DFT results

r2SCAN+D3(BJ) predicts that C<sub>6</sub>H<sub>6</sub>N<sub>2</sub>O<sub>2</sub>Te (P-1) has a lowest zone-center optical phonon frequency (negative if imaginary) of 34.03 cm-1.

PET-OMat-S (machine-learned potential) gives CdWSe<sub>4</sub> (P2/c) a lowest zone-center optical phonon frequency (negative if imaginary) of 23.88 cm-1.

rVV10 predicts that C<sub>14</sub>H<sub>14</sub>B<sub>2</sub>N<sub>2</sub>O<sub>12</sub>Pt (P-1) has a lowest zone-center optical phonon frequency (negative if imaginary) of 37.85 cm-1.

PET-OMat-S (machine-learned potential) gives Eu<sub>2</sub>BiSb<sub>2</sub> (Immm) a lowest zone-center optical phonon frequency (negative if imaginary) of 47.61 cm-1.